## CuAu-ordered Ga2SbAs
HSE results
calculated band gap: 0.66 eV
measured: GaAs0.5Sb0.5 (alloy, F-43m): band gap = 0.81 eV